hexagonal CuAlBi [P63mc]
functional: MS2
N(E) within ~0.2 eV of EF: 0.403 states/eV per atom

ZrSi2 [Cmcm], at 9 GPa
functional: r²SCAN
N(E) within ~0.2 eV of EF: 0.189 states/eV per atom

tetragonal CaAg2Si2 [I4/mmm]
functional: HSE06
N(E) within ~0.2 eV of EF: 0.252 states/eV per atom

trigonal TaV2SiC4 [P3m1], +1% (10-10) biaxial strain
functional: HISS
N(E) within ~0.2 eV of EF: 0.383 states/eV per atom
E(ε) − E(0): 3.064 meV/atom
average in-plane stress (σxx + σyy)/2 (tensile > 0): 4.178 GPa

tetragonal AgLa2Y [I-4m2]
functional: r2SCAN+SOC
remark: doubtful: the average over energy may be far from the value at the Fermi level itself, and can even change the other way
N(E) within ~0.2 eV of EF: 1.449 states/eV per atom

cubic MnNi7 [Fm-3m]
functional: HSE06
remark: doubtful: the cells may be in different spin or electronic states, so their differences needn't come from the stated change
N(E) within ~0.2 eV of EF: 0.359 states/eV per atom
spin polarisation near the Fermi level: -30.12 %
highest spin magnetic moment among all atomic sites: 3.923 μB

cubic IrPdCuGa [F-43m], under an applied pressure of 2.5 GPa
functional: optB88-vdW
N(E) within ~0.2 eV of EF: 0.364 states/eV per atom
mean carrier speed at the Fermi energy: 5.521 10⁵ m/s

Pt2S3Te [P3m1], +1.5% biaxial strain in the (0001) plane
functional: LDA+SOC
N(E) within ~0.2 eV of EF: 0.256 states/eV per atom

hexagonal Nb4GaSiN2 [P-6m2]
functional: GGA-PBEsol
N(E) within ~0.2 eV of EF: 0.436 states/eV per atom
Voigt–Reuss–Hill shear modulus: 93.33 GPa
Hill-averaged Young's modulus: 243.3 GPa
elastic constant C11: 286.1 GPa
elastic constant C12: 141.7 GPa
elastic constant C13: 177.3 GPa

tetragonal WTi2Pt [P4/mmm]
functional: r²SCAN
N(E) within ~0.2 eV of EF: 0.570 states/eV per atom
mean carrier speed at the Fermi energy: 4.208 10⁵ m/s

gamma-TiCu, -1.2% (100) biaxial strain
functional: GAM
N(E) within ~0.2 eV of EF: 0.627 states/eV per atom
mean carrier speed at the Fermi energy: 3.636 10⁵ m/s
E(ε) − E(0): 2.346 meV/atom
average in-plane stress (σxx + σyy)/2 (tensile > 0): -1.871 GPa

PdB [I4/mmm]
functional: HSE06
N(E) within ~0.2 eV of EF: 0.207 states/eV per atom
mean carrier speed at the Fermi energy: 5.453 10⁵ m/s

orthorhombic Ba4ZnCd [Cmmm], -4.5% (001) biaxial strain
functional: r²SCAN
N(E) within ~0.2 eV of EF: 1.004 states/eV per atom
E(ε) − E(0): 19.29 meV/atom
average in-plane stress (σxx + σyy)/2 (tensile > 0): -1.619 GPa

hexagonal Ti3Ir2Si3 [P-62m]
functional: r²SCAN
N(E) within ~0.2 eV of EF: 0.663 states/eV per atom

Hf3CN2 [P-62m]
functional: HSE06
N(E) within ~0.2 eV of EF: 0.492 states/eV per atom

trigonal NiPtSn2 [P-3m1]
functional: WC
N(E) within ~0.2 eV of EF: 0.440 states/eV per atom
mean carrier speed at the Fermi energy: 8.126 10⁵ m/s

MAX-phase niobium gallium carbide, +1.5% (0001) biaxial strain, out-of-plane dimension fixed
functional: HISS
N(E) within ~0.2 eV of EF: 0.338 states/eV per atom
E(ε) − E(0): 9.013 meV/atom
average in-plane stress (σxx + σyy)/2 (tensile > 0): 6.144 GPa

monoclinic TaTi3C2 [Pm], in the HfTi3C2 lattice
functional: r2SCAN+SOC
N(E) within ~0.2 eV of EF: 0.734 states/eV per atom

Zr3C2 [P-3m1]
functional: rev-vdW-DF2
N(E) within ~0.2 eV of EF: 0.491 states/eV per atom

Sr2Ir2AlSi [P4mm], -3% biaxial strain in the (001) plane
functional: SCAN
N(E) within ~0.2 eV of EF: 0.636 states/eV per atom
E(ε) − E(0): 25.68 meV/atom
average in-plane stress (σxx + σyy)/2 (tensile > 0): -5.155 GPa

cubic VFeCoGa [F-43m], +1.6% (001) biaxial strain, out-of-plane dimension fixed
functional: PBEsol+SOC
N(E) within ~0.2 eV of EF: 0.811 states/eV per atom
highest spin magnetic moment among all atomic sites: 0.574 μB
maximum absolute local orbital moment: 0.011 μB

monoclinic TaMo2N [C2/m], in the TaV2N lattice
functional: GGA-PBEsol
N(E) within ~0.2 eV of EF: 0.504 states/eV per atom
mean carrier speed at the Fermi energy: 5.523 10⁵ m/s

tetragonal CaIr2SiGe [I4mm], -1% (100) biaxial strain
functional: MS1
N(E) within ~0.2 eV of EF: 0.262 states/eV per atom
E(ε) − E(0): 2.958 meV/atom
average in-plane stress (σxx + σyy)/2 (tensile > 0): -2.822 GPa

tetragonal RuPt2 [I4/mmm]
functional: TPSS
N(E) within ~0.2 eV of EF: 1.020 states/eV per atom
mean carrier speed at the Fermi energy: 3.627 10⁵ m/s